## Sr3Pd4Sb4 in Immm, (114) surface
DFT-r2SCAN results
surface energy: 0.73 J m-2

## Zr2TiN in P63/mmc
DFT-r2SCAN results
modulus of rigidity: 75 GPa
E: 189 GPa